Computed values

Crystal & Space group & System & Theory & Remark & Total magnetic moment per atom [μB per atom] \\
\hline
Zr3Ti3CN2 & P31m & 1 + 1 superlattice & HLE17 & doubtful & 0.34 \\
CeSeBr & P4/nmm, tetragonal & - & WC & - & 0.33 \\